Computed values

With DFT-PBEsol, we obtain for NbP₂ (C2/m, monoclinic) (uniaxial strain ε = +2.4% along [010]) an energy relative to the unstrained cell of 6.611 meV/atom and a uniaxial stress, positive in tension of 5.486 GPa.
With SCAN+rVV10, we obtain for AuK₃CsCl₃ (Pm-3m, cubic) (+3% biaxial (111) strain at constant perpendicular cell length) an energy relative to the unstrained cell of 6.382 meV/atom and a mean in-plane stress, positive in tension of 1.026 GPa.
With DFT-PBEsol, we obtain for Zn₄MgSe₃Te₂ (R3m, rhombohedral) ((0001)-plane biaxial strain: +2%) an energy relative to the unstrained cell of 6.240 meV/atom and a mean in-plane stress, positive in tension of 1.912 GPa.
With GFN1-xTB (tight binding), we obtain for anatase (TiO₂) (+1.6% biaxial (001) strain at constant perpendicular cell length) an energy relative to the unstrained cell of 5.580 meV/atom and a mean in-plane stress, positive in tension of 5.228 GPa.
Calculations on H6O2ICl (R3m) (-1% biaxial strain in the (0001) plane) with optB88-vdW (remark: doubtful: it relaxed to a cell whose proportions differ from the given one's by over 8%) yield an energy relative to the unstrained cell of 0.224 meV/atom and a mean in-plane stress, positive in tension of -0.302 GPa.
With DFT-HSE06, we obtain for Ir₂VTaO₈ (Immm, orthorhombic) ((001)-plane biaxial strain: -1%) (remark: doubtful) an energy relative to the unstrained cell of 5.056 meV/atom and a mean in-plane stress, positive in tension of -7.752 GPa.
With Stillinger-Weber (force field), we obtain for Hg₅CdS₂Se₄ (P1, triclinic) (+1% biaxial (001) strain at constant perpendicular cell length) an energy relative to the unstrained cell of 2.131 meV/atom and a mean in-plane stress, positive in tension of 1.251 GPa.
Calculations on zinc-blende HgSe ((110)-plane biaxial strain: -2%) with DFT-PBEsol yield an energy relative to the unstrained cell of 5.346 meV/atom and a mean in-plane stress, positive in tension of -1.488 GPa.
With DFT (LDA), we obtain for AlZnBO₄ (I-4, tetragonal) (+1.6% biaxial (001) strain at constant perpendicular cell length) an energy relative to the unstrained cell of 5.628 meV/atom and a mean in-plane stress, positive in tension of 5.559 GPa.
Calculations on orthorhombic Mo₂ZrO₈ (uniaxial strain ε = +2% along [010]) with DFT-r2SCAN yield an energy relative to the unstrained cell of 0.879 meV/atom and a uniaxial stress, positive in tension of 0.747 GPa.
With DFT-r2SCAN, we obtain for GeC (R-3m, rhombohedral) ((0001)-plane biaxial strain: -1.5%) an energy relative to the unstrained cell of 8.503 meV/atom and a mean in-plane stress, positive in tension of -7.435 GPa.
Calculations on alpha-V2O5 (Pmmn) (+3% uniaxial strain along [010]) with DFT-PBEsol yield an energy relative to the unstrained cell of 3.765 meV/atom and a uniaxial stress, positive in tension of 3.296 GPa.
With DFT-PBEsol, we obtain for C (Fd-3m) (+3.38% shear strain between [001] and [110]) an energy relative to the unstrained cell of 11.48 meV/atom and a shear stress of 19.36 GPa.
With DFT-PBEsol, we obtain for chalcopyrite CuGaTe2 (I-42d) (-3% uniaxial strain along [110]) an energy relative to the unstrained cell of 5.825 meV/atom and a uniaxial stress, positive in tension of -2.347 GPa.
Calculations on rhombohedral TiBaO₃ ((0001)-plane biaxial strain: +0.8%) with DFT-r2SCAN yield an energy relative to the unstrained cell of 1.637 meV/atom and a mean in-plane stress, positive in tension of 2.472 GPa.
With vdW-DF, we obtain for ordered Mo₀.₇₅W₀.₂₅O₃ (Cm, monoclinic) (+2.4% biaxial (001) strain at constant perpendicular cell length) an energy relative to the unstrained cell of 12.28 meV/atom and a mean in-plane stress, positive in tension of 5.118 GPa.
Calculations on GeSb₂Se₄ (R-3m, rhombohedral) (uniaxial strain ε = -2.25% along [0001]) with rVV10 yield an energy relative to the unstrained cell of 1.798 meV/atom and a uniaxial stress, positive in tension of -0.974 GPa.
With LAK, we obtain for γ-Si₃N₄ (uniaxial strain ε = +3% along [111]) an energy relative to the unstrained cell of 17.44 meV/atom and a uniaxial stress, positive in tension of 22.40 GPa.
Calculations on Sr₆S₅Se (C2/m, monoclinic) (+2.25% biaxial (001) strain at constant perpendicular cell length) with DFT-PBEsol (remark: doubtful: two programs disagree under PBEsol) yield an energy relative to the unstrained cell of 9.815 meV/atom.
Calculations on AlInSe₂Te (Cm, monoclinic) (+1.6% biaxial (001) strain at constant perpendicular cell length) with HSE06+D3(BJ) yield an energy relative to the unstrained cell of 5.186 meV/atom and a mean in-plane stress, positive in tension of 2.076 GPa.
Calculations on Mg₃RbKGeP₄ (P2, monoclinic) (uniaxial strain ε = -2.4% along [001]) with PET-MAD-S 1.6+D3(BJ) (machine-learned potential) yield an energy relative to the unstrained cell of 1.695 meV/atom and a uniaxial stress, positive in tension of -0.930 GPa.
Calculations on Ru₄Sr₂Ge₂AsP (Amm2, orthorhombic) ((100)-plane biaxial strain: +2%) with DFT-HSE06 yield an energy relative to the unstrained cell of 8.679 meV/atom and a mean in-plane stress, positive in tension of 3.569 GPa.
Calculations on AlGaAsSb (Pmm2, orthorhombic) ((001)-plane biaxial strain: -0.5%) with DFT-r2SCAN yield an energy relative to the unstrained cell of 0.423 meV/atom and a mean in-plane stress, positive in tension of -0.511 GPa.
Calculations on SnTe (R-3m, rhombohedral) ((0001)-plane biaxial strain: +0.75%) with optPBE-vdW yield an energy relative to the unstrained cell of 0.737 meV/atom and a mean in-plane stress, positive in tension of 0.436 GPa.
With PET-OMat-S (machine-learned potential), we obtain for RhNiF₆ (R-3, rhombohedral) ((0001)-plane biaxial strain: +2.4%) an energy relative to the unstrained cell of 1.725 meV/atom and a mean in-plane stress, positive in tension of 0.893 GPa.
Calculations on CdZn3S4 (Amm2) (-0.8% biaxial strain in the (001) plane) with DFT-PBEsol yield an energy relative to the unstrained cell of 0.655 meV/atom and a mean in-plane stress, positive in tension of -0.643 GPa.
Calculations on Al₃InP₃Sb (Pmm2, orthorhombic) ((001)-plane biaxial strain: -3%) with r2SCAN-L yield an energy relative to the unstrained cell of 15.44 meV/atom and a mean in-plane stress, positive in tension of -3.600 GPa.
Calculations on Al3NAs2 (I-4m2) (+0.75% uniaxial strain along [110]) with mBEEF yield an energy relative to the unstrained cell of 0.396 meV/atom and a uniaxial stress, positive in tension of 1.004 GPa.
Calculations on AlGaBaSe₄ (P4/nbm, tetragonal) ((001)-plane biaxial strain: -1.5%) with r2SCAN+D3(BJ)-ATM+SOC yield an energy relative to the unstrained cell of 2.641 meV/atom and a mean in-plane stress, positive in tension of -1.007 GPa.
With SevenNet-l3i5 (machine-learned potential), we obtain for Al₂GaN₂P (P3m1, trigonal) (uniaxial strain ε = -0.75% along [11-20]) an energy relative to the unstrained cell of 0.259 meV/atom and a uniaxial stress, positive in tension of -0.814 GPa.
With TM, we obtain for AlGa₂NP₂ (P3m1, trigonal) ((0001)-plane biaxial strain: +3%) (remark: doubtful: the cell isn't fully relaxed) an energy relative to the unstrained cell of 22.25 meV/atom and a mean in-plane stress, positive in tension of 5.706 GPa.
Calculations on Sn2SiGe5 (Cm) (+3% biaxial strain in the (001) plane) with PET-MAD-S 1.6 (machine-learned potential) yield an energy relative to the unstrained cell of 14.67 meV/atom and a mean in-plane stress, positive in tension of 3.021 GPa.